Calculated properties

crystal & system & theory & remark & result \\
\hline
a-SiO$_2$ (4.1 OH/nm²) & reaction O-[C4H12NSi]* + MoF6 → O-MoF5* + [C4H12NSi]F at a full inhibitor layer of bis(dimethylamino)dimethylsilane (bound by SiMe2(NMe2)2 + H* → SiC4H12N* + C2H7N; 2.1 per nm²), less one molecule per cell,, 1.45 nm² supercell, gas pressure 10 Pa & transition-state theory on optB88-vdW//r2SCAN+rVV10 & not checked against measurements; its electronic state is in doubt; one patch of a glass that a learned potential made; the reference layer relaxed to a lower form; the slab has a lower form; with estimated vibrations & log10 of the first-order rate constant for reaction of the adsorbed species, in s⁻¹, at 400 °C -3.4 \\
amorphous InGaZnO4 with 6.9 OH per nm² & HfCl4 adsorbed on a full inhibitor layer of (dimethylamino)trimethylsilane (bound by SiMe3(NMe2) + H* → SiC3H9* + C2H7N; 3.4 per nm²), 1.16 nm² cell & r2SCAN+rVV10 & not checked against measurements; one patch of a glass that a learned potential made; the slab has a lower form & molecular adsorption energy (negative if bound) -0.38 eV \\